DFT results

Within HSE06, F on O's site next to Zr on Y's site in cubic Y2O3 (Ia-3) (charge +1, spin 1/2, on the Y site with 6 O at a mean 2.28 Å, about C1 symmetry, nucleus: Y with 6 O at 2.24 to 2.33 Å, 3.62 Å from the atom with the most spin) (remark: hardly checked against measurements for such a metal; the isotropic part lacks core polarization) is found to have a ⁸⁹Y principal hyperfine coupling constant (smallest in magnitude) of -0.33 MHz, an intermediate-magnitude principal component of A(⁸⁹Y) of -0.95 MHz and a ⁸⁹Y HFC principal value (largest in magnitude) of -5.01 MHz.